Computed values

binary-encounter-Bethe (BEB) theory on Hartree-Fock orbitals with an ωB97M-V threshold gives gaseous GeEtCl3 (name: trichloro(ethyl)germane) (remark: this method missed its lab check) a maximum total ionisation cross section by electron impact of 16.9 Å².
binary-encounter-Bethe (BEB) theory on G0W0 levels//ωB97X-D3(BJ) gives gaseous GaMe (name: methylgallium) (remark: this method missed its lab check) a maximum total ionisation cross section by electron impact of 7.17 Å².
binary-encounter-Bethe (BEB) theory on G0W0 levels//ωB97X-D3(BJ) gives gaseous SiH2(vinyl) (name: dihydrido(vinyl)silicon) (remark: this method missed its lab check) a maximum total ionisation cross section by electron impact of 9.72 Å².
binary-encounter-Bethe (BEB) theory on G0W0 levels//ωB97X-D3(BJ) gives gaseous CoCp(CO) (name: carbonyl(cyclopentadienyl)cobalt) (remark: not checked against measurements) a maximum total ionisation cross section by electron impact of 18.8 Å² and an electron energy E_max at peak ionization cross section of 86 eV.